Calculated properties

We ran DFT-r2SCAN on the 12 non-hydroxyl O atoms (those within 4 Å of the defect) at interstitial H (charge +1; as a hydroxyl; nearest metals In at 2.5 Å, In at 2.5 Å, In at 2.8 Å, In at 3.0 Å and In at 3.1 Å) in amorphous In-Ga oxide (In:Ga = 2:1) (remark: not checked against measurements; a learned potential made the glass; without the cell's charged background, about 0.2 eV higher per unit of positive charge) and found that its average initial-state O 1s BE shift vs. the same atoms in the defect-free cell is 0.13 eV. When the $\mathrm{V_{O}}$-$\mathrm{Ba_{Hf}}$ complex in monoclinic HfO$_{2}$ (O site with Hf coordination number 3 and average bond distance 2.08 Å, supercell moment 0 μB for charge -2, 1 μB for charge -3) is calculated with DD-r2SCAN + one-dimensional multiphonon theory with HSE06 coupling (remark: a lower electronic state was found; such values missed their lab check badly, and real capture can be far faster), the direct multiphonon electron capture cross-section at 300 K, charge state -2 is 2.3e-18 cm². When the band of the rock of CH3 bonded to Si (the highest in wavenumber of 3 such; 3 modes per cell) at the reacting site before the step O-SiMe3* + ZnEt2 → O-ZnEt* + SiMe3Et (earlier: SiMe3(NMe2) binds at O-H and loses NMe2 as HNMe2) on alpha-cristobalite SiO$_{2}$ (101) surface carrying 4.9 × 10¹⁴ single silanols/cm² (slab model with a cell area of 1.6 nm²) is calculated with DFT-PBEsol (remark: such values missed their lab check in r2SCAN+rVV10), the intensity-weighted band center in the harmonic approximation is 831 cm^-1. We ran DFT-r2SCAN on gallium vacancy near the heterointerface of pseudomorphic Al$_{0.5}$Ga$_{0.5}$N grown on GaN(0001) (3.6 Å into GaN from interface 1, Ga-face (0001) GaN against Al$_{0.5}$Ga$_{0.5}$N, site bonded to 4 N, E$_{F}$ at the GaN VBM, μ_Ga from α-Ga) (remark: one site in one model; the defect moves or rebonds away from this site; not checked against measurements) and found that its formation energy (q = +3) is 7.09 eV and its formation energy (q = +2) is 7.45 eV. We ran LAK on r2SCAN geometries on a Ga atom (bonded to 4 O; 2.96 Å from the defect) at an O vacancy holding one H (charge +1; as H on metal; the missing O was bonded to 2 Ga and 2 Zn; nearest metals Zn at 1.7 Å, Ga at 1.9 Å, Ga at 2.3 Å, Zn at 2.4 Å and Ga at 3.4 Å) in a-InGaZnO (In:Ga:Zn = 1:3:2) (remark: such values missed their lab check; a learned potential made the glass) and found that its ⁷¹Ga quadrupolar coupling constant C_Q is -18.8 MHz. We ran DFT-HSE06 on interstitial H near the interface of amorphous Al2O3 on amorphous SiO2 (0.7 Å into the amorphous SiO2 from interface 1, bonded to 1 O at charge +1, bonded to 2 Al at charge -1) (remark: one site in one model; its depth differs with its charge) and found that its total spin magnetization in charge state -1 is 0.00 μB, its shortest bond distance from the H atom, to a neighbouring Al, charge state -1 is 1.751 angstrom and its intrinsic atomic orbital charge, H atom, q = -1 is -0.29 e. When In on Ga's site at the P core of the 90° Shockley partial in GaP (space group F-43m) (Burgers vector 1/6⟨112⟩, line along ⟨110⟩, glide plane (111), core structure: glide set, with the double-period reconstruction, one defect per 15.4 Å of line) is calculated with DFT-r2SCAN (remark: not checked against measurements; includes the potential of a charged line, which depends on the cell), the (0/-2) transition level above the bulk valence band maximum for the defect at the dislocation core is 0.74 eV. We ran DFT-HSE06 on Bi on B's site in cubic BAs (space group F-43m) (net spin 0 μB at charge +2 and 1 μB at charge +1) (remark: such barriers missed their lab check, and real ones can be far lower) and found that its classical hole capture barrier at charge +1 from the configuration coordinate diagram is 0.93 eV and its Marcus activation energy for hole capture by the defect in charge state +1 is 0.91 eV. When the band of the Ru-O stretch of O bonded to C and Ru (2 modes per cell) at the reacting site after the step W(CO)6 → W(CO)5* + CO* on pristine Ru(0001) (slab model with a cell area of 1.0 nm²) is calculated with DFT-PBEsol (remark: such values missed their lab check in r2SCAN+rVV10; the product may have lower forms), the intensity-weighted band center in the harmonic approximation is 337 cm^-1. We ran harmonic transition-state theory on RPBE//rev-vdW-DF2 on the decomposition Mo(CO)₅* → Mo(CO)₄* + CO* on MoSi₂(110) (tetragonal, Mo/Si-terminated) (remark: a ligand is bound by another atom than usual; the barrier may be far too high, as the path may not begin at the reactant's lowest pose; no saddle, as the path falls straight to the products) and found that its log10 of the backward rate constant in site⁻¹ s⁻¹ at 300 °C and unit coverages is 4.1. We ran DFT-PBEsol on 1L SnSiSeTe (SnS-type, top Si/Te, bottom Sn/Se) (zero polar displacement, clamped to the polar-phase cell) (remark: not checked against measurements; the gap closes, so it's sensitive to the k-mesh) and found that its relative energy (polar phase set to zero) is 17.03 meV per 4-atom cell. We ran DD-PBE0 on r2SCAN geometries on an extra Ir atom in borophosphosilicate glass with three B and two P to 14 Si (charge 0, mean over cells) (remark: not checked against measurements; the glass is a bond-switching model) and found that its effective migration barrier over 10 Å, measured from the lowest site is 2.52 eV. We ran BEEF-vdW on rescaled rev-vdW-DF2 geometries on N diffusing inward at the Si-terminated C49-TiSi$_{2}$(021) surface (axes a < c < b, the most weakly bound atom of an adsorbed layer of 4.9 N atoms/nm² (4 per cell), with the others left on the surface, from its most stable site on the surface to that up to 2.37 Å deep) (remark: not checked against measurements; the real surface would probably be partly covered by its own adatoms) and found that its overall energy barrier without zero-point correction is 1.46 eV. We ran DFT-r2SCAN on a Ga atom (bonded to 5 O; 2.42 Å from the defect) at interstitial H (charge +1; as a hydroxyl; nearest metals Ga at 2.4 Å, Ga at 2.4 Å, Zn at 2.5 Å, Zn at 2.6 Å and Zn at 2.9 Å) in Ga-Zn-O in the amorphous phase (Ga:Zn at. ratio 1:1) (remark: not checked against measurements; a learned potential made the glass; without the cell's charged background, about 0.2 eV higher per unit of positive charge; with the core hole its sign may differ) and found that its initial-state chemical shift of the Ga 1s binding energy from its mean in the defect-free film is -0.05 eV and its initial-state Ga 1s core-level binding energy shift relative to the same atom in the defect-free structure is 0.22 eV. When the reaction CH3CH2I* → CH2CH2I* + H* on Rh(111) precovered with 1.9 (EtCp) per nm² (1.57 nm² cell) is calculated with harmonic transition-state theory on optB88-vdW//rev-vdW-DF2 (remark: the same calculation in rev-vdW-DF2 missed its lab check on clean surfaces' barriers; the barrier may be too high, as the path starts above the reactants' lowest state; only an estimate, as no saddle converged; may be too fast, as any rise to the separated fragments isn't counted; a reactant or product has no intact minimum; further bonds break past the saddle), the log10 k$_{f}$(200 °C) in s⁻¹ is 2.2, the log10 k$_{f}$(300 °C) in s⁻¹ is 4.0 and the log10 k$_{f}$(400 °C) in s⁻¹ is 5.3. When the dissociation of adsorbed SiHCl$_{3}$ into adsorbed SiHCl$_{2}$ and Cl on the F-covered, Si-terminated Mo$_{3}$Si(110) surface (14.8 F nm⁻²) (periodic surface cell of 1.35 square nanometres) is calculated with rev-vdW-DF2 (remark: this method missed its lab check on clean surfaces' barriers; the layer has a lower arrangement that the search missed; the barrier may be too high, as the path starts above the reactants' lowest state; the surface itself rearranges; counts from the reactant's rearranged layer; the top may be too high, as its layer is in a higher form than the reactant's; may include a further rebuilding of the surface; a lower path may have been missed), the transition-state energy referenced to the vapor-phase reactant is 3.16 eV. When the recoil ejection of I from the surface of initially adsorbate-free Cu(111) slab with I added at an areal density of 6.1 nm⁻² (outermost I atom with 3 I-Cu bonds to the surface, 3.1 eV recoil along the outward surface normal, 0.66 nm² cell, 0 K, single trajectory) is calculated with r2SCAN molecular dynamics (remark: may be off, as the trajectory didn't conserve energy well), the displacement of I along the outward surface normal after 24.77 fs is 0.52 angstrom, the displacement of I along the outward surface normal after 53.92 fs is 1.05 angstrom, the displacement of I along the outward surface normal after 88.52 fs is 1.57 angstrom, the displacement of I along the outward surface normal after 124.4 fs is 2.02 angstrom, the displacement of I along the outward surface normal after 178.2 fs is 2.55 angstrom and the displacement of I along the outward surface normal after 237.99 fs is 3.02 angstrom. We ran DFT-r2SCAN on a Zn atom (bonded to 5 O; 3.38 Å from the defect) at an O vacancy (charge 0; the missing O was bonded to 2 In and 2 Zn; nearest metals In at 1.5 Å, Zn at 2.0 Å, In at 2.5 Å, Zn at 2.5 Å and Zn at 3.3 Å) in In-Zn-O in the amorphous phase (In:Zn at. ratio 1:5) (remark: such values missed their lab check; a learned potential made the glass; includes a lasting rearrangement of the glass) and found that its ⁶⁷Zn quadrupole coupling constant (C_Q) is -21.1 MHz and its EFG asymmetry parameter η is 0.49. When an ordered monolayer of the thiol C4H10S (R-SH → RS* + ½ H2, R = butyl) on clean rhenium (0001) surface (molecular coverage 5.08 nm⁻², 1 per periodic cell) is calculated with BEEF-vdW on rev-vdW-DF2 geometries (remark: not checked against measurements), the reaction energy per molecule relative to the uncoated surface and gas-phase molecules (negative = favorable) is -1.84 eV and the WF of the uncoated surface is 5.23 eV. We ran LAK on r2SCAN geometries on an O atom (neighbours Zn at 1.99 Å (which has 4 O), Zn at 2.01 Å (4 O), In at 2.01 Å (3 O); 3.89 Å from the defect) at an O vacancy holding one H (charge 0; as H on metal; the missing O was bonded to 1 In and 2 Zn; nearest metals Zn at 1.6 Å, In at 2.1 Å, Zn at 2.3 Å, In at 2.9 Å and Zn at 3.4 Å) in In-Zn-O in the amorphous phase (In:Zn at. ratio 1:1) (remark: not checked against measurements; a learned potential made the glass; this form is never the stable one in HSE06) and found that its A$_{iso}$(¹⁷O) is -22.5 MHz, its smallest-magnitude principal component of the oxygen-17 hyperfine interaction is -10.6 MHz, its ¹⁷O hyperfine principal value (intermediate in magnitude) is -11.4 MHz and its principal value of A(¹⁷O) with the largest magnitude is -45.5 MHz. We ran DFT-HSE06 on a Si dangling bond (backed by three Si) near the interface of SiO2 on Si0.75Ge0.25(001) strained to Si (0.8 Å into the Si0.75Ge0.25 from interface 2, total charge 0, reaction: Si-H + NH3 → Si-NH2 + H2) (remark: one path at one site in one model; not checked against measurements) and found that its E$_{rel}$ of the initial state (ref. charge-neutral passivated site alone and free NH$_{3}$) is 0.82 eV, its transition state (TS) energy with the non-interacting neutral passivated defect and NH$_{3}$ gas molecule as the reference is 1.83 eV and its ΔE of the final state (reference: passivated site alone at q = 0 and free NH$_{3}$) is 0.92 eV. When the $\mathrm{V_{Zn}}$-$\mathrm{N_{O}}$ complex in wurtzite ZnO (charge -2, Cs symmetry, local vibrational mode: the 2nd highest of 3, mainly a stretch of Zn-N) is calculated with DFT-r2SCAN, the fractional contribution of the defect's nitrogen atom to the kinetic energy of the mode is 0.85, the fraction of the mode's kinetic energy on a Zn atom 1.91 Å from the defect's N atom is 0.06 and the polar angle θ of the displacement relative to c (defect N) is 21 deg. When Ga on Hf's site next to W on Hf's site in HfZrO4 (space group Pc) (polar orthorhombic phase, Hf and Zr in alternate (001) planes, charge -1, spin 1, about C1 symmetry, nucleus: W with 7 O at 1.99 to 2.30 Å, part of the defect and with the most spin) is calculated with r2SCAN on HSE06 geometries (remark: transition-metal guests' couplings missed their lab check; the orbital term is left out, and may be large; the isotropic part lacks core polarization; in a test radical the isotropic part was over 25% off the all-electron value), the dipolar hyperfine constant T(¹⁸³W) (A∥ = A$_{iso}$ + 2T) is 8.31 MHz. When the $\mathrm{Te_{As}}$-$\mathrm{As_{Ga}}$ complex in zinc-blende GaAs (space group F-43m) (charge 0, spin 1/2, about C3v symmetry, nucleus: Ga with 4 As at 2.45 to 2.46 Å, 8.11 Å from the atom with the most spin, mean of 6 alike) is calculated with PBEsol on HSE06 geometries (remark: the isotropic part lacks core polarization), the ⁶⁹Ga isotropic hyperfine coupling is 75.6 MHz and the axial hyperfine coupling constant b of ⁶⁹Ga (with A∥ = a + 2b) is 0.96 MHz.